DFT results

Calculations on substitutional P on the N site (site 1 of 2) in B1 In3 N4 in P63mc (1 out of 16) with HISS yield a calculated width of the largest electronic gap close to EF of 1.237 eV and a calculated energy separation between the highest filled and lowest empty states of 1.237 eV.
With DD-r2SCANH, we obtain for Te substituting for S (site 4 of 4) in CdZn5S6 in R3 (1 in 12) a calculated width of the largest electronic gap close to EF of 3.396 eV and a calculated energy separation between the highest filled and lowest empty states of 3.396 eV.
Calculations on Pt3Pd3S11Cl in P1 (far pair) with r2SCAN+D3(BJ) yield a calculated width of the largest electronic gap close to EF of 0.546 eV and a calculated energy separation between the highest filled and lowest empty states of 0.000 eV.
Calculations on a neutral Te-on-S antisite (site 1 of 2) in Mo2 S2 Se1 Te1 in P-6m2 (supercell of 36 atoms) with PBE0-1/3 yield a calculated width of the largest electronic gap close to EF of 1.472 eV and a calculated energy separation between the highest filled and lowest empty states of 1.472 eV.
Experiment gives undoped SrTiO3 (cubic perovskite, Pm-3m) a band gap of 3.2 eV. Calculations on substitutional Lu on the Sr site in cubic SrTiO3 (1 out of 8) with r2SCAN meta-GGA yield a calculated width of the largest electronic gap close to EF of 2.475 eV and a calculated energy separation between the highest filled and lowest empty states of 0.000 eV.
Calculations on substitutional Pb on the Ge site in Ge1 O8 Zr3 in I-42m (1 out of 4) with HSE06 hybrid DFT yield a calculated width of the largest electronic gap close to EF of 4.578 eV and a calculated energy separation between the highest filled and lowest empty states of 4.578 eV.
Experimentally, undoped MgSiO3 (enstatite, Pbca) has a band gap of 8.8 eV (300 K, normal-incidence specular reflectance). With DD-PBE0, we obtain for As substituting for O (4-fold site) in bridgmanite (MgSiO3) in Pnma (1 in 24) (remark: doubtful) a calculated width of the largest electronic gap close to EF of 3.275 eV.
With SG4, we obtain for Cu substituting for Au (4-fold site) in KAuH3 in I4/mmm (1 in 8) a calculated width of the largest electronic gap close to EF of 0.536 eV and a calculated energy separation between the highest filled and lowest empty states of 0.536 eV.
Calculations on substitutional Sb on the Te site (site 3 of 7) in Cd7 Se1 Te7 Zn1 in Cm (1 out of 21) with HSE06 hybrid DFT (remark: doubtful) yield a calculated width of the largest electronic gap close to EF of 0.903 eV, a net spin magnetisation per cell of 0.000 μB and a maximum atom-resolved spin moment of 0.000 μB.
Calculations on a neutral Te vacancy (site 2 of 3) in Mo4Se5Te3 in Pm (24-atom cell) with DD-r2SCANH yield a calculated width of the largest electronic gap close to EF of 0.526 eV and a calculated energy separation between the highest filled and lowest empty states of 0.526 eV.
With r2SCAN meta-GGA, we obtain for substitutional As on the Se site in a sheet of Ga4 S2 Se1 Te1 (1 out of 4) a calculated width of the largest electronic gap close to EF of 1.402 eV and a calculated energy separation between the highest filled and lowest empty states of 0.395 eV.
With HSE06 hybrid DFT, we obtain for Fe-langasite Ba3Fe3Si2TaO14 (remark: not the ground state) a calculated width of the largest electronic gap close to EF of 3.833 eV, a calculated energy separation between the highest filled and lowest empty states of 3.833 eV and a maximum atom-resolved spin moment of 4.000 μB.
Calculations on substitutional Lu on the Sr site (site 2 of 2) in α-SrSiO3 (1 out of 6) with GGA-PBEsol yield a calculated width of the largest electronic gap close to EF of 4.402 eV and a calculated energy separation between the highest filled and lowest empty states of 0.000 eV.
Calculations on substitutional Ge on the As site in Al1 As1 In3 Sb3 in Amm2 (1 out of 4) with HSE06 hybrid DFT yield a calculated width of the largest electronic gap close to EF of 0.407 eV and a calculated energy separation between the highest filled and lowest empty states of 0.000 eV.
With HSE06 hybrid DFT, we obtain for substitutional Sb on the Te site (site 2 of 3) in Cd6 S1 Se2 Te3 in Cm (dopant: Sb, 16.7%) (remark: doubtful: the moment doesn't fit the electron count, so bands are partly filled on this k-mesh) a calculated width of the largest electronic gap close to EF of 0.466 eV, a calculated energy separation between the highest filled and lowest empty states of 0.000 eV, a net spin magnetisation per cell of 0.502 μB and a maximum atom-resolved spin moment of 0.199 μB.
As measured, undoped HfO2 (phase not stated) has a band gap of 5.5 eV. With DFT-LDA, we obtain for substitutional Co on the Hf site in t-HfO2 (dopant: Co, 25%) (remark: doubtful: the moment doesn't fit the electron count, so bands are partly filled on this k-mesh) a calculated width of the largest electronic gap close to EF of 1.978 eV and a calculated energy separation between the highest filled and lowest empty states of 0.000 eV.